Simulation summary

gas-phase dissociative electron attachment e⁻ + c-Si6H12 → H11Si6 (SMILES [SiH]1[SiH2][SiH2][SiH2][SiH2][SiH2]1) + H⁻, parent molecule: cyclohexasilane / PBE0-D3(BJ)//ωB97X-D3(BJ) (remark: not checked against measurements) / thermochemical threshold at 0 K: 2.84 eV
monoclinic P21/c HfO2 with 18.8% cation-site Sc doping and 4.69% of O sites vacant for charge compensation, cell and ions relaxed to zero stress, single Hf26Sc6O61 SQS cell / DFT-PBEsol (remark: not checked against measurements; the polar phase is strongly distorted; a more distorted form of the stress-free polar phase is lower) / ΔE relative to the polar Pca2_1 phase: -60.3 meV per formula unit